Computed values

bare W(110) surface, band of the bend of CH bonded to two C and Ru (the 5th highest in wavenumber of 6 such; 2 modes per cell) at the reacting site after the step RuCp2 → Ru(C5H5)* + C5H5*, 1.1 nm² cell; PBEsol (remark: such values missed their lab check in r2SCAN+rVV10; the product may have lower forms); intensity-weighted ⟨ν̃_harm⟩ 854 cm-1
Si(100)-(2×1), with one OH and one H on each dimer, and every OH on the same side of the row, band of the Si-H stretch of SiH bonded to three Si (2 modes per cell) at the reacting site after the step O-H* + O-MoO2Cl* → (O)2MoO2* + HCl (earlier: MoO2Cl2 binds at O-H and loses Cl as HCl), 1.2 nm² cell; PBEsol (remark: the product may have lower forms); intensity-weighted ⟨ν̃_harm⟩ 2115 cm-1
monoclinic ZrO2, defect pair of a magnesium-for-zirconium substitution and a nitrogen-for-oxygen substitution, charge +2, at a 3-fold site of O, C1 symmetry, local vibrational mode: the 2nd highest of 2, an asymmetric O-N-O stretch; r²SCAN (remark: its lab check passed, but had no case like this); wave number within the harmonic approximation 915 cm-1; harmonic frequency ω with nitrogen-15 substituted for the defect's nitrogen-14 atom 898 cm-1; harmonic vibrational frequency with ¹⁸O substituted for ¹⁶O at an O site 1.37 Å from the defect N atom 898 cm-1
α-cristobalite SiO2(101) slab bearing 4.9 NH2 per square nanometer of surface, band of the Hf-N stretch of N bonded to two C and Hf (mixed with the rock of CH3 bonded to C; rock of CH3 bonded to N; the higher in wavenumber of 2 such; 2 modes per cell) at the reacting site after the step N-H* + Hf(NEtMe)4 → N-Hf(NEtMe)3* + HNEtMe, 1.6 nm² cell; r2SCAN+rVV10 (remark: such values missed their lab check in r2SCAN+rVV10; one of several forms of this termination; the product may have lower forms); intensity-weighted ⟨ν̃_harm⟩ 567 cm-1; harmonic wavenumber with deuterium substituted for hydrogen 489 cm-1